Calculated properties

When a Ga atom (with a share of the trapped electrons; neighbours O at 1.87, 1.88 and 1.91 Å; nearest metal Ga at 2.38 Å; 4.16 Å from the defect) at interstitial H (charge -1; as a hydroxyl; nearest metals Ga at 2.6 Å, Ga at 2.6 Å, Ga at 2.8 Å, Ga at 2.8 Å and In at 3.0 Å) in amorphous InGaO_x (In/Ga = 1/5) is calculated with DFT (r2SCAN) (remark: not checked against measurements; a learned potential made the glass; the structure isn't a minimum in HSE06; metals trap two of the electrons, and in HSE06 such forms are almost never as stable as charge +1; includes a lasting rearrangement of the glass; without the cell's charged background, about 0.2 eV higher per unit of positive charge; with the core hole its sign may differ), the initial-state gallium 1s core-electron binding energy minus its mean value in the film without defects is 0.05 eV and the ΔE$_B$(Ga 1s, initial state) with respect to the same site in the defect-free cell is -0.42 eV.
When a Ga atom (bonded to 4 O; 2.45 Å from the defect) at interstitial H (charge -1; as a hydroxyl; nearest metals Ga at 2.3 Å, Ga at 2.4 Å, In at 2.6 Å, In at 2.8 Å and Ga at 3.0 Å) in amorphous In-Ga oxide (In:Ga = 2:1) is calculated with DFT (r2SCAN) (remark: not checked against measurements; a learned potential made the glass; it may ionize in a larger cell; metals trap two of the electrons, and in HSE06 such forms are almost never as stable as charge +1; includes a lasting rearrangement of the glass; without the cell's charged background, about 0.2 eV higher per unit of positive charge; with the core hole its sign may differ), the initial-state gallium 1s core-electron binding energy minus its mean value in the film without defects is -0.03 eV and the ΔE$_B$(Ga 1s, initial state) with respect to the same site in the defect-free cell is 0.14 eV.
When a Ga atom (bonded to 4 O; 3.18 Å from the defect) at interstitial H (charge +1; as a hydroxyl; nearest metals Ga at 2.5 Å, In at 2.9 Å, In at 2.9 Å, Ga at 3.0 Å and Ga at 3.2 Å) in amorphous InGaO_x (In/Ga = 1/2) is calculated with DFT (r2SCAN) (remark: not checked against measurements; a learned potential made the glass; the structure isn't a minimum in HSE06; without the cell's charged background, about 0.2 eV higher per unit of positive charge; with the core hole its sign may differ), the initial-state gallium 1s core-electron binding energy minus its mean value in the film without defects is -0.45 eV and the ΔE$_B$(Ga 1s, initial state) with respect to the same site in the defect-free cell is 0.01 eV.
We ran DFT (r2SCAN) on a Ga atom (bonded to 4 O; to 5 O without the defect; 3.26 Å from the defect) at interstitial H (charge +1; as a hydroxyl; nearest metals Zn at 2.3 Å, Zn at 2.5 Å, In at 2.6 Å, In at 2.8 Å and In at 2.8 Å) in a-In–Ga–Zn–O with cation ratio In:Ga:Zn = 3:1:1 (remark: not checked against measurements; a learned potential made the glass; includes a lasting rearrangement of the glass; without the cell's charged background, about 0.2 eV higher per unit of positive charge; with the core hole its sign may differ) and found that its initial-state gallium 1s core-electron binding energy minus its mean value in the film without defects is 0.20 eV and its ΔE$_B$(Ga 1s, initial state) with respect to the same site in the defect-free cell is 0.19 eV.
We ran DFT (r2SCAN) on a Ga atom (neighbours O at 1.91, 1.92, 1.92, 1.94 and 2.07 Å; nearest metal Ga at 2.78 Å) in amorphous GaZnO_x (Ga/Zn = 5/1) (pristine, quenched model 6) (remark: not checked against measurements; a learned potential made the glass) and found that its initial-state gallium 1s core-electron binding energy minus its mean value in the film without defects is -0.05 eV.
We ran DFT (r2SCAN) on a Ga atom (bonded to 5 O; 3.70 Å from the defect) at an O vacancy with one H 3.1 Å away (charge -1; as H on metal; the missing O was bonded to 3 Ga; the metals nearest to the vacant site are Ga at 1.6 Å, Ga at 2.3 Å, Ga at 2.6 Å, Ga at 3.0 Å and Zn at 3.2 Å) in amorphous In-Ga-Zn oxide (In:Ga:Zn = 1:4:1) (remark: not checked against measurements; a learned potential made the glass; it may ionize in a larger cell; metals trap two of the electrons, and in HSE06 such forms are almost never as stable as charge +1; includes a lasting rearrangement of the glass; without the cell's charged background, about 0.2 eV higher per unit of positive charge; with the core hole its sign may differ) and found that its initial-state gallium 1s core-electron binding energy minus its mean value in the film without defects is -0.20 eV and its ΔE$_B$(Ga 1s, initial state) with respect to the same site in the defect-free cell is 0.05 eV.
When a Ga atom (bonded to 4 O; 2.65 Å from the defect) at an O vacancy holding one H (charge -1; as H on metal; the missing O was bonded to 1 In, 2 Ga and 1 Zn; nearest metals Ga at 1.8 Å, Ga at 2.2 Å, In at 2.5 Å, Ga at 3.0 Å and Zn at 3.2 Å) in a-In–Ga–Zn–O with cation ratio In:Ga:Zn = 3:2:1 is calculated with DFT (r2SCAN) (remark: not checked against measurements; a learned potential made the glass; it may ionize in a larger cell; metals trap two of the electrons, and in HSE06 such forms are almost never as stable as charge +1; includes a lasting rearrangement of the glass; without the cell's charged background, about 0.2 eV higher per unit of positive charge; with the core hole its sign may differ), the initial-state gallium 1s core-electron binding energy minus its mean value in the film without defects is -0.11 eV and the ΔE$_B$(Ga 1s, initial state) with respect to the same site in the defect-free cell is 0.09 eV.
We ran DFT (r2SCAN) on a Ga atom (with a share of the trapped electrons; neighbours O at 1.92, 1.97 and 2.11 Å; nearest metal Ga at 2.85 Å; 3.16 Å from the defect) at interstitial H (charge -1; as a hydroxyl; nearest metals Ga at 2.5 Å, Ga at 2.5 Å, Ga at 2.7 Å, Ga at 3.2 Å and Ga at 3.2 Å) in a-Ga$_2$O$_3$ (remark: not checked against measurements; a learned potential made the glass; metals trap two of the electrons; without the cell's charged background, about 0.2 eV higher per unit of positive charge; with the core hole its sign may differ) and found that its initial-state gallium 1s core-electron binding energy minus its mean value in the film without defects is -0.61 eV and its ΔE$_B$(Ga 1s, initial state) with respect to the same site in the defect-free cell is -1.04 eV.
We ran DFT (r2SCAN) on a Ga atom (bonded to 4 O; 3.43 Å from the defect) at an O vacancy with one H 2.7 Å away (charge -1; as H on metal; the missing O was bonded to 1 Ga and 2 Zn; the metals nearest to the vacant site are Ga at 1.4 Å, Zn at 1.8 Å, Ga at 2.9 Å, Zn at 3.4 Å and Ga at 3.7 Å) in low-density amorphous InGaZnO$_4$ (5.53 g/cm³) (remark: not checked against measurements; a learned potential made the glass; metals trap two of the electrons, and in HSE06 such forms are almost never as stable as charge +1; without the cell's charged background, about 0.2 eV higher per unit of positive charge; with the core hole its sign may differ) and found that its initial-state gallium 1s core-electron binding energy minus its mean value in the film without defects is 0.16 eV and its ΔE$_B$(Ga 1s, initial state) with respect to the same site in the defect-free cell is -0.06 eV.
When a Ga atom (bonded to 5 O; 3.65 Å from the defect) at an O vacancy holding two H (charge 0; as two H on metals; the missing O was bonded to 2 In and 1 Zn; nearest metals Zn at 2.0 Å, In at 2.1 Å, Zn at 2.9 Å, In at 3.1 Å and Zn at 3.4 Å) in a-In–Ga–Zn–O with cation ratio In:Ga:Zn = 2:1:2 is calculated with DFT (r2SCAN) (remark: not checked against measurements; a learned potential made the glass; includes a lasting rearrangement of the glass; with the core hole its sign may differ), the initial-state gallium 1s core-electron binding energy minus its mean value in the film without defects is 0.03 eV and the ΔE$_B$(Ga 1s, initial state) with respect to the same site in the defect-free cell is -0.11 eV.
We ran DFT (r2SCAN) on a Ga atom (bonded to 4 O; 3.62 Å from the defect) at an O vacancy holding one H (charge -1; as H on metal; the missing O was bonded to 1 In, 1 Ga and 1 Zn; nearest metals Zn at 1.7 Å, Ga at 1.9 Å, In at 2.6 Å, Ga at 3.0 Å and Ga at 3.4 Å) in a-In–Ga–Zn–O with cation ratio In:Ga:Zn = 1:2:1 (remark: not checked against measurements; a learned potential made the glass; it may ionize in a larger cell; metals trap two of the electrons, and in HSE06 such forms are almost never as stable as charge +1; without the cell's charged background, about 0.2 eV higher per unit of positive charge; with the core hole its sign may differ) and found that its initial-state gallium 1s core-electron binding energy minus its mean value in the film without defects is -0.16 eV and its ΔE$_B$(Ga 1s, initial state) with respect to the same site in the defect-free cell is -0.09 eV.
When a Ga atom (bonded to 4 O; 3.79 Å from the defect) at an O vacancy holding two H (charge 0; as two H on metals; the missing O was bonded to 2 Ga and 1 Zn; nearest metals Ga at 1.8 Å, Ga at 2.1 Å, Zn at 2.1 Å, Ga at 3.5 Å and Zn at 3.7 Å) in amorphous Ga-Zn oxide (Ga:Zn = 1:1) is calculated with DFT (r2SCAN) (remark: not checked against measurements; a learned potential made the glass; with the core hole its sign may differ), the initial-state gallium 1s core-electron binding energy minus its mean value in the film without defects is 0.16 eV and the ΔE$_B$(Ga 1s, initial state) with respect to the same site in the defect-free cell is 0.12 eV.
We ran DFT (r2SCAN) on a Ga atom (with a share of the trapped electrons; neighbours O at 1.88, 1.88 and 1.89 Å; nearest metal Ga at 2.39 Å; 1.35 Å from the defect) at an O vacancy (charge 0; the missing O was bonded to 3 Ga; nearest metals Ga at 1.4 Å, Ga at 1.9 Å, Ga at 2.7 Å, Zn at 3.2 Å and Ga at 3.5 Å) in amorphous GaZnO_x (Ga/Zn = 2/1) (remark: not checked against measurements; a learned potential made the glass; with the core hole its sign may differ) and found that its initial-state gallium 1s core-electron binding energy minus its mean value in the film without defects is -0.27 eV and its ΔE$_B$(Ga 1s, initial state) with respect to the same site in the defect-free cell is -0.54 eV.
When a Ga atom (bonded to 4 O; 2.92 Å from the defect) at interstitial H (charge -1; as a hydroxyl; nearest metals Ga at 2.6 Å, In at 2.7 Å, In at 2.9 Å, In at 2.9 Å and Ga at 2.9 Å) in amorphous InGaO_x (In/Ga = 1/1) is calculated with DFT (r2SCAN) (remark: not checked against measurements; a learned potential made the glass; metals trap two of the electrons, and in HSE06 such forms are almost never as stable as charge +1; without the cell's charged background, about 0.2 eV higher per unit of positive charge; with the core hole its sign may differ), the initial-state gallium 1s core-electron binding energy minus its mean value in the film without defects is 0.16 eV and the ΔE$_B$(Ga 1s, initial state) with respect to the same site in the defect-free cell is 0.20 eV.
When a Ga atom (bonded to 4 O; 3.73 Å from the defect) at interstitial H (charge -1; as H on metal; nearest metals In at 1.8 Å, Ga at 2.3 Å, In at 2.9 Å, In at 2.9 Å and In at 3.7 Å) in a-In–Ga–Zn–O with cation ratio In:Ga:Zn = 10:1:1 is calculated with DFT (r2SCAN) (remark: not checked against measurements; a learned potential made the glass; usually not the lowest form at this charge; without the cell's charged background, about 0.2 eV higher per unit of positive charge; with the core hole its sign may differ), the initial-state gallium 1s core-electron binding energy minus its mean value in the film without defects is -0.39 eV and the ΔE$_B$(Ga 1s, initial state) with respect to the same site in the defect-free cell is -0.07 eV.
We ran DFT (r2SCAN) on a Ga atom (bonded to 4 O; to 5 O without the defect; 2.17 Å from the defect) at an O vacancy (charge 0; the missing O was bonded to 2 In, 1 Ga and 1 Zn; nearest metals Ga at 2.2 Å, Zn at 2.2 Å, In at 2.3 Å, In at 2.6 Å and In at 3.0 Å) in a-In–Ga–Zn–O with cation ratio In:Ga:Zn = 2:1:1 (remark: not checked against measurements; a learned potential made the glass; includes a lasting rearrangement of the glass; with the core hole its sign may differ) and found that its initial-state gallium 1s core-electron binding energy minus its mean value in the film without defects is 0.38 eV and its ΔE$_B$(Ga 1s, initial state) with respect to the same site in the defect-free cell is 0.35 eV.